According to PBEsol, ilmenite nickel titanate (-1.5% uniaxial strain along [0001]) (remark: not the ground state) has a maximum atom-resolved spin moment of 1.502 Bohr magnetons, a total energy per atom referenced to zero strain of 1.426 meV/atom and a σ_uniaxial (tensile > 0) of -3.098 GPa. As measured, unstrained NiTiO3 (ilmenite, R-3) has an ordered moment of 2.25 μB (for Ni).